Computed values

rev-vdW-DF2 gives the reaction cyclo[BBB]* → BBB* on Ru(10-15) a B···B distance in the TS, breaking bond of 2.19 angstrom, an absolute value of the transition-state imaginary frequency, frozen slab of 200 cm⁻¹, a net Bader charge of the adsorbate at the transition state of -0.21 e and a ZPE difference between transition state and initial state of -0.04 eV.
rev-vdW-DF2 predicts that cyclo[BBB]* ring opening to BBB* over Rh(111) (remark: the saddle has no imaginary mode on a rigid slab) has a B···B distance in the TS, breaking bond of 1.83 angstrom, a net Bader charge of the adsorbate at the transition state of 0.36 e and a ZPE difference between transition state and initial state of -0.01 eV.
rev-vdW-DF2 predicts that the surface reaction B2(ads) → 2 B(ads) on Si-terminated IrSi(011) (lattice constants b < a < c) has a B···B distance in the TS, breaking bond of 3.03 angstrom, an absolute value of the transition-state imaginary frequency, frozen slab of 155 cm⁻¹, a net Bader charge of the adsorbate at the transition state of 0.55 e and a ZPE difference between transition state and initial state of -0.03 eV.
rev-vdW-DF2 predicts that B2* → 2 B* on Al/Ir-terminated IrAl(110) has a B···B distance in the TS, breaking bond of 2.60 angstrom, an absolute value of the transition-state imaginary frequency, frozen slab of 160 cm⁻¹, a net Bader charge of the adsorbate at the transition state of -0.13 e and a ZPE difference between transition state and initial state of -0.06 eV.